{"compound": "YMoN3", "space_group": "Cmcm", "method": "DFT (r2SCAN)", "mean Bader basin volume (Y) [Å³]": 12.6, "mean Bader basin volume (Mo) [Å³]": 11.6, "mean Bader basin volume (N) [Å³]": 14.5}
{"compound": "CaHfSe3", "space_group": "P63/mmc", "method": "r²SCAN+rVV10", "quadrupole coupling size (Hf) [MHz]": 1184, "highest NQR line (Hf) [MHz]": 254, "field gradient Vzz (Se) [×10²¹ V/m²]": 1.45, "field gradient's asymmetry (Se)": 0.80}
{"compound": "Cs4Fe2O5", "space_group": "C2/c", "method": "r²SCAN+U", "elastic constant (C44) [GPa]": 17.6, "elastic constant (C55) [GPa]": 18.7, "elastic constant (C66) [GPa]": 12.0, "elastic constant (C15) [GPa]": -2.8, "elastic constant (C25) [GPa]": 3.5, "elastic constant (C35) [GPa]": 5.1}
{"compound": "rubidium metaphosphate", "space_group": "P21/c", "method": "DFT (r2SCAN)", "bulk over shear modulus": 1.97, "longitudinal sound speed [km/s]": 3.85, "transverse sound speed [km/s]": 2.12, "mean sound speed [km/s]": 2.36, "Debye temperature [K]": 276, "minimum lattice thermal conductivity [W/(m K)]": 0.69}
{"compound": "Y4Pt3", "space_group": "R-3", "method": "DFT (r2SCAN)", "permittivity at 633 nm (ε1)": -5.6, "permittivity at 633 nm (ε2)": 16}
{"compound": "Mn2Pd8As", "space_group": "P4/mmm", "method": "DFT (r2SCAN)", "states at the Fermi level [per eV per atom]": 0.31}
{"compound": "Li2CaNpBr8", "space_group": "P-1", "method": "r²SCAN+U", "calculated band gap [eV]": 1.93}
{"compound": "orthorhombic potassium magnesium chloride", "method": "DFT (r2SCAN)", "elastic constant (C44) [GPa]": 20.1, "elastic constant (C55) [GPa]": 16.7, "elastic constant (C66) [GPa]": 22.0}
{"compound": "Cd2GeTe4", "space_group": "I-4", "method": "r²SCAN + SOC", "r2SCAN gap with the coupling [eV]": 0.67}
{"compound": "Ba2Mn2S5", "space_group": "P4/mmm", "method": "DFT (r2SCAN)", "shear modulus [GPa]": 18.6, "Young's modulus [GPa]": 50.0, "Poisson ratio": 0.35, "density [g/cm³]": 4.17, "hydrostatic bulk modulus [GPa]": 51.5, "universal anisotropy index": 1.9}
{"compound": "La3Pt2Zn2Si4", "space_group": "Immm", "method": "DFT (r2SCAN)", "permittivity at 633 nm (ε1)": 8.6, "permittivity at 633 nm (ε2)": 17}
{"compound": "Pb10O4(BO3)3I3", "space_group": "Cc", "method": "DFT (r2SCAN)", "electrons per atom (filled shells, Pb 6s)": 1.8, "band centre from the valence band top (filled shells, Pb 6s) [eV]": -5.78, "electrons per atom (filled shells, Pb 6p)": 1.1, "band centre from the valence band top (filled shells, Pb 6p) [eV]": -2.69, "electrons per atom (filled shells, B 2p)": 1.0, "band centre from the valence band top (filled shells, B 2p) [eV]": -4.65}